Computed values

HSE06 + spin-orbit coupling predicts that the junction between Ga$_{0.9375}$In$_{0.0625}$Sb and In$_{0.1875}$Al$_{0.0625}$Ga$_{0.75}$Sb, coherently strained to (001)-oriented GaSb has a conduction band offset of the second layer with respect to the first layer of 0.0325 eV, a valence band offset of the first layer with respect to the second layer of -0.0175 eV, a calculated energy gap of the first layer of 0.499 eV and a calculated energy gap of the second layer of 0.514 eV. HSE06 + spin-orbit coupling gives the junction between Ge$_{0.25}$Si$_{0.75}$ and Ge$_{0.1875}$Si$_{0.8125}$, coherently strained to (001)-oriented Si a conduction band offset of the second layer with respect to the first layer of -0.0219 eV, a valence band offset of the first layer with respect to the second layer of 0.0669 eV, a calculated energy gap of the first layer of 0.935 eV and a calculated energy gap of the second layer of 0.980 eV. HSE06 + spin-orbit coupling predicts that the junction between GaP and GaSb$_{0.0625}$P$_{0.9375}$, coherently strained to (001)-oriented GaP has a conduction band offset of the second layer with respect to the first layer of -0.0517 eV, a valence band offset of the first layer with respect to the second layer of -0.275 eV, a calculated energy gap of the first layer of 2.22 eV and a calculated energy gap of the second layer of 1.89 eV. a dielectric-dependent hybrid + spin-orbit coupling gives the junction between SrHfO$_{3}$ and Sr$_{0.5}$Ca$_{0.5}$Zr$_{0.25}$Ti$_{0.75}$O$_{3}$, coherently strained to (001)-oriented KTaO$_{3}$ (remark: this method failed a lab check: barrier for electrons) a conduction band offset of the second layer with respect to the first layer of -2.01 eV. HSE06 + spin-orbit coupling predicts that the junction between Ga$_{0.625}$In$_{0.375}$N and GaN, coherently strained to (0001)-oriented ZnO has a conduction band offset of the second layer with respect to the first layer of 0.864 eV, a calculated energy gap of the first layer of 1.87 eV and a calculated energy gap of the second layer of 3.04 eV. a dielectric-dependent hybrid + spin-orbit coupling predicts that the junction between KNb$_{0.25}$Ta$_{0.75}$O$_{3}$ and KTaO$_{3}$, coherently strained to (001)-oriented GdScO$_{3}$ (remark: this method failed a lab check: barrier for electrons) has a conduction band offset of the second layer with respect to the first layer of 0.259 eV. HSE06 + spin-orbit coupling gives the junction between Ga$_{0.125}$Al$_{0.875}$Sb and AlSb, coherently strained to (001)-oriented GaSb a conduction band offset of the second layer with respect to the first layer of 0.00272 eV, a valence band offset of the first layer with respect to the second layer of 0.0594 eV, a calculated energy gap of the first layer of 1.39 eV and a calculated energy gap of the second layer of 1.46 eV. HSE06 + spin-orbit coupling gives the junction between GaSb$_{0.6875}$As$_{0.3125}$ and AlSb$_{0.5625}$As$_{0.4375}$, coherently strained to (110)-oriented InP a conduction band offset of the second layer with respect to the first layer of 0.129 eV, a valence band offset of the first layer with respect to the second layer of 0.577 eV, a calculated energy gap of the first layer of 0.693 eV and a calculated energy gap of the second layer of 1.40 eV.